Fe₃Li₅N₄ (I-42m) by r²SCAN -> net moment 0.25 μB/atom